| crystal | symmetry | case | theory | remark | defect formation energy [eV] |
|---|---|---|---|---|---|
| Ag1 La1 S2 Sr1 Te1 | No. 63 | S(i) (q = 0), pure-element reservoirs, 36-atom supercell | PET-MAD-S 1.6 (machine-learned potential) | - | 0.30 |
| cubic BaF2 | Fm-3m | neutral He interstitial, 24-atom cell, Ba-rich | DFT (PBEsol) | - | 0.15 |
| Ga1 In2 Mg7 | No. 156 | V(Mg) (q = 0) (next to 3 Ga, 3 In and 8 Mg), pure-element reservoirs, 40-atom supercell | r2SCAN meta-GGA | - | -0.08 |
| ordered MgSe0.5Te0.5 | No. 160 | V(Se) (q = 0), pure-element reservoirs, 52-atom supercell | r2SCAN meta-GGA | - | 4.68 |
| Al1 Co1 Ti1 | No. 107 | V(Ti) (q = 0), pure-element reservoirs, 27-atom supercell | r2SCAN meta-GGA | - | 2.29 |
| Al4 Ga2 N3 P3 | No. 8 | V(N) (q = 0) (site 2 of 3), pure-element reservoirs, 24-atom supercell | DFT (PBEsol) | - | 3.33 |
| RuCo3Cu2 | Amm2 | neutral Co vacancy (next to 4 Co, 4 Cu and 4 Ru), 36-atom cell, from the pure elements | r2SCAN meta-GGA | doubtful | 1.26 |
| Al4 As4 In3 Sb3 | No. 1 | V(As) (q = 0) (site 3 of 4), pure-element reservoirs, 42-atom supercell | DFT-LDA | doubtful: it includes the strain energy of another functional's geometry | 2.78 |